r2SCAN+rVV10 gives CdAl2Te4 (space group No. 23) a computed E_gap of 1.6 eV.